Computed values

1T-HfS<sub>2</sub> (P-3m1)
functional: r²SCAN+rVV10
vibrational Helmholtz energy A<sub>vib</sub> at 50 K: 39 meV/atom
vibrational Helmholtz energy A<sub>vib</sub> at 100 K: 36 meV/atom
vibrational Helmholtz energy A<sub>vib</sub> at 200 K: 20 meV/atom
vibrational Helmholtz energy A<sub>vib</sub> at 298 K: -6 meV/atom
vibrational Helmholtz energy A<sub>vib</sub> at 600 K: -127 meV/atom
vibrational Helmholtz energy A<sub>vib</sub> at 1000 K: -346 meV/atom

CuCrF6 (R-3)
functional: r²SCAN+U
vibrational Helmholtz energy A<sub>vib</sub> at 50 K: 59 meV/atom
vibrational Helmholtz energy A<sub>vib</sub> at 100 K: 57 meV/atom
vibrational Helmholtz energy A<sub>vib</sub> at 200 K: 49 meV/atom
vibrational Helmholtz energy A<sub>vib</sub> at 298 K: 32 meV/atom
vibrational Helmholtz energy A<sub>vib</sub> at 600 K: -58 meV/atom
vibrational Helmholtz energy A<sub>vib</sub> at 1000 K: -233 meV/atom

Yb2Sn (P63/mmc)
functional: DFT (r2SCAN)
vibrational Helmholtz energy A<sub>vib</sub> at 50 K: 13 meV/atom
vibrational Helmholtz energy A<sub>vib</sub> at 100 K: 4 meV/atom
vibrational Helmholtz energy A<sub>vib</sub> at 200 K: -30 meV/atom
vibrational Helmholtz energy A<sub>vib</sub> at 298 K: -77 meV/atom
vibrational Helmholtz energy A<sub>vib</sub> at 600 K: -264 meV/atom
vibrational Helmholtz energy A<sub>vib</sub> at 1000 K: -572 meV/atom

barium cobalt fluoride Ba<sub>2</sub>CoF<sub>6</sub> (P-1)
functional: r²SCAN+U
vibrational Helmholtz energy A<sub>vib</sub> at 50 K: 38 meV/atom
vibrational Helmholtz energy A<sub>vib</sub> at 100 K: 35 meV/atom
vibrational Helmholtz energy A<sub>vib</sub> at 200 K: 19 meV/atom
vibrational Helmholtz energy A<sub>vib</sub> at 298 K: -8 meV/atom
vibrational Helmholtz energy A<sub>vib</sub> at 600 K: -130 meV/atom
vibrational Helmholtz energy A<sub>vib</sub> at 1000 K: -351 meV/atom

scandium niobium oxide ScNbO<sub>4</sub> (C2/m)
functional: DFT (r2SCAN)
vibrational Helmholtz energy A<sub>vib</sub> at 50 K: 70 meV/atom
vibrational Helmholtz energy A<sub>vib</sub> at 100 K: 69 meV/atom
vibrational Helmholtz energy A<sub>vib</sub> at 200 K: 61 meV/atom
vibrational Helmholtz energy A<sub>vib</sub> at 298 K: 47 meV/atom
vibrational Helmholtz energy A<sub>vib</sub> at 600 K: -35 meV/atom
vibrational Helmholtz energy A<sub>vib</sub> at 1000 K: -197 meV/atom

francium vanadium chloride Fr<sub>2</sub>VCl<sub>6</sub> (I4/mmm)
functional: r²SCAN+U+rVV10
vibrational Helmholtz energy A<sub>vib</sub> at 50 K: 26 meV/atom
vibrational Helmholtz energy A<sub>vib</sub> at 100 K: 19 meV/atom
vibrational Helmholtz energy A<sub>vib</sub> at 200 K: -6 meV/atom
vibrational Helmholtz energy A<sub>vib</sub> at 298 K: -43 meV/atom
vibrational Helmholtz energy A<sub>vib</sub> at 600 K: -198 meV/atom
vibrational Helmholtz energy A<sub>vib</sub> at 1000 K: -464 meV/atom

CoB<sub>2</sub>O<sub>4</sub> (C2/c)
functional: r²SCAN+U
vibrational Helmholtz energy A<sub>vib</sub> at 50 K: 112 meV/atom
vibrational Helmholtz energy A<sub>vib</sub> at 100 K: 112 meV/atom
vibrational Helmholtz energy A<sub>vib</sub> at 200 K: 108 meV/atom
vibrational Helmholtz energy A<sub>vib</sub> at 298 K: 99 meV/atom
vibrational Helmholtz energy A<sub>vib</sub> at 600 K: 47 meV/atom
vibrational Helmholtz energy A<sub>vib</sub> at 1000 K: -71 meV/atom

antiperovskite Nd<sub>3</sub>InN (Pm-3m)
functional: DFT (r2SCAN)
vibrational Helmholtz energy A<sub>vib</sub> at 50 K: 27 meV/atom
vibrational Helmholtz energy A<sub>vib</sub> at 100 K: 21 meV/atom
vibrational Helmholtz energy A<sub>vib</sub> at 200 K: -3 meV/atom
vibrational Helmholtz energy A<sub>vib</sub> at 298 K: -38 meV/atom
vibrational Helmholtz energy A<sub>vib</sub> at 600 K: -189 meV/atom
vibrational Helmholtz energy A<sub>vib</sub> at 1000 K: -449 meV/atom